Tl₂Pu₂Br₇ [Cmmm]; r2SCAN+U; total magnetic moment per atom: 1.00 μB per atom